First-principles data

compound & symmetry & case & functional & result \\
\hline
Ag$_{13}$Zn$_2$ & P$\bar{1}$ & - & r2SCAN meta-GGA & K$_0$ 99 GPa \\
YNb$_2$O$_6$ & C2/m & V$_{\mathrm{O}}^{×}$, O-rich chemical potentials & r2SCAN meta-GGA & ΔE$_f$ 3.88 eV \\
ZrTa$_2$Al$_4$ & I4/mmm & - & r2SCAN meta-GGA & ρ$_{calc}$ 7.64 g cm⁻³; formation energy with respect to competing phases 28 meV atom⁻¹; cohesive energy E$_c$ 5.56 eV atom⁻¹; density of states at the Fermi level 0.23 per eV per atom \\
Ca$_3$PtAs$_2$ & Pnma & - & derived from HSE06, and from the study of doping limits (r2SCAN+rVV10, against HSE06's band edges) & separation of the n-type and p-type Fermi-level pinning energies 1.56 eV \\